* NiPt3 (100) (I4/mmm, No. 139), 5.7 Å film: r2SCAN (remark: doubtful: it includes the strain energy of another functional's geometry) E_surf 2.07 J/m^2
* MoNb2ZrN4 (11-20) (P3m1, No. 156), 7.5 Å film: PET-MAD-S 1.6 (machine-learned potential) E_surf 2.24 J/m^2
* honeycomb layered Na3SbCo2O6 (010), 13.6 Å film: BLYP (remark: doubtful: it includes the strain energy of another functional's geometry) E_surf 0.48 J/m^2
* GaIn2La3 (10-10) (P-3m1, No. 164), 14.1 Å film: HSE06 (remark: doubtful: it includes the strain energy of another functional's geometry) E_surf 0.92 J/m^2